{"compound": "Sr0.75Ca0.25Ta2O6", "space_group": "Pnma, #62", "system": "substitutionally disordered alloy", "method": "r2SCAN", "mixing energy per atom (ΔE_mix) [meV/atom]": 3.1, "interaction parameter Ω [eV per shared site]": 0.150, "density ρ [g cm⁻³]": 7.58, "volume expansion relative to Vegard's rule [%]": 0.1}
{"compound": "Pb0.733In0.267Te", "space_group": "Fm-3m, #225", "system": "substitutionally disordered alloy", "method": "r2SCAN+rVV10", "mixing energy per atom (ΔE_mix) [meV/atom]": 25.7, "interaction parameter Ω [eV per shared site]": 0.263, "density ρ [g cm⁻³]": 7.81, "volume expansion relative to Vegard's rule [%]": 0.1}
{"compound": "Cu2CdSnTe3S", "space_group": "I-42m, #121", "system": "substitutionally disordered alloy", "method": "r2SCAN+rVV10", "mixing energy per atom (ΔE_mix) [meV/atom]": 23.6, "interaction parameter Ω [eV per shared site]": 0.251, "density ρ [g cm⁻³]": 5.88, "volume expansion relative to Vegard's rule [%]": -0.2}
{"compound": "W0.65Pt0.35Se2", "space_group": "P6_3/mmc, #194", "system": "substitutionally disordered alloy", "method": "r2SCAN+rVV10", "remark": "The cell didn't keep the structure that is given, since its atoms moved up to 1.4 Å from their sites, so its values are those of a distorted form", "mixing energy per atom (ΔE_mix) [meV/atom]": 13.5, "interaction parameter Ω [eV per shared site]": 0.178, "density ρ [g cm⁻³]": 8.64, "volume expansion relative to Vegard's rule [%]": 6.3}
{"compound": "Mn5Si0.75Ge2.25", "space_group": "P6_3/mcm, #193", "system": "substitutionally disordered alloy", "method": "r2SCAN", "mixing energy per atom (ΔE_mix) [meV/atom]": 4.6, "interaction parameter Ω [eV per shared site]": 0.065, "net magnetic spin moment μ_spin [μB/atom]": 1.86, "density ρ [g cm⁻³]": 7.00, "volume expansion relative to Vegard's rule [%]": -0.2}
{"compound": "Sc2Te2.25Se0.75", "space_group": "Fddd, #70", "system": "substitutionally disordered alloy", "method": "r2SCAN+rVV10", "mixing energy per atom (ΔE_mix) [meV/atom]": 15.4, "interaction parameter Ω [eV per shared site]": 0.137, "density ρ [g cm⁻³]": 5.14, "volume expansion relative to Vegard's rule [%]": 0.2}
{"compound": "AgIn0.733Sc0.267O2", "space_group": "R-3m, #166", "system": "substitutionally disordered alloy", "method": "r2SCAN", "mixing energy per atom (ΔE_mix) [meV/atom]": 12.2, "interaction parameter Ω [eV per shared site]": 0.250, "density ρ [g cm⁻³]": 6.75, "volume expansion relative to Vegard's rule [%]": 0.2}
{"compound": "V2.25Mo0.75Si", "space_group": "Pm-3n, #223", "system": "substitutionally disordered alloy", "method": "r2SCAN", "mixing energy per atom (ΔE_mix) [meV/atom]": -46.4, "interaction parameter Ω [eV per shared site]": -0.330, "net magnetic spin moment μ_spin [μB/atom]": 0.00, "density ρ [g cm⁻³]": 6.74, "volume expansion relative to Vegard's rule [%]": 0.0}
{"compound": "Zr5Ge2.25Pt0.75", "space_group": "P6_3/mcm, #193", "system": "substitutionally disordered alloy", "method": "r2SCAN", "mixing energy per atom (ΔE_mix) [meV/atom]": 33.3, "interaction parameter Ω [eV per shared site]": 0.473, "density ρ [g cm⁻³]": 7.97, "volume expansion relative to Vegard's rule [%]": 0.4}
{"compound": "In0.927La0.073P", "space_group": "F-43m, #216", "system": "substitutionally disordered alloy", "method": "r2SCAN+rVV10", "mixing energy per atom (ΔE_mix) [meV/atom]": 26.1, "interaction parameter Ω [eV per shared site]": 0.773, "density ρ [g cm⁻³]": 4.72, "volume expansion relative to Vegard's rule [%]": -0.9}
{"compound": "Sr1.476Ca1.524SnO", "space_group": "Pm-3m, #221", "system": "substitutionally disordered alloy", "method": "r2SCAN+rVV10", "mixing energy per atom (ΔE_mix) [meV/atom]": 20.2, "interaction parameter Ω [eV per shared site]": 0.135, "density ρ [g cm⁻³]": 4.41, "volume expansion relative to Vegard's rule [%]": 0.5}
{"compound": "Sr0.25Ca1.75SiO4", "space_group": "P2_1/c, #14", "system": "substitutionally disordered alloy", "method": "r2SCAN", "mixing energy per atom (ΔE_mix) [meV/atom]": 5.4, "interaction parameter Ω [eV per shared site]": 0.173, "density ρ [g cm⁻³]": 3.50, "volume expansion relative to Vegard's rule [%]": 0.2}